DFT results

[DFT-LDA] monoclinic Al5Ga3N4P4 (Pm, No. 6), substitutional Hg impurity at the Ga site (next to 3 N and 1 P), sublattice concentration 1/6: calculated gap between filled and empty levels = 0.000 eV
[DFT-LDA] Al6Ge5 (R-3c), Bi substituting for Al, 1 in 24: calculated gap between filled and empty levels = 0.000 eV
[DFT-LDA] monoclinic Ga7P2As2Sb3 (Cm, No. 8), neutral Sb vacancy (site 1 of 3), 42 atoms per supercell: calculated gap between filled and empty levels = 0.000 eV
[GGA-PBEsol] monoclinic Al3In4As6Sb (Cm, No. 8): calculated gap between filled and empty levels = 0.060 eV
[HSE06+D3(BJ)] monoclinic Ti2Hf2S5Se3 (Pm, No. 6), substitutional Cl impurity at the Se site (site 1 of 3), sublattice concentration 1/6: calculated gap between filled and empty levels = 0.000 eV
[r²SCAN] InGaB2As4 (P1), Ge substituting for Ga, 1 in 4: calculated gap between filled and empty levels = 0.000 eV
[B1WC] cubic AlCoMn2 (F-43m, No. 216), substitutional In impurity at the Al site, sublattice concentration 1/8: calculated gap between filled and empty levels = 0.000 eV, net spin moment of the cell = 64 μB, largest spin moment on one atom = 3.675 μB
[DSH] Ruddlesden-Popper TiSr2O4 (I4/mmm, No. 139), substitutional Lu impurity at the Sr site, sublattice concentration 1/10: calculated gap between filled and empty levels = 0.000 eV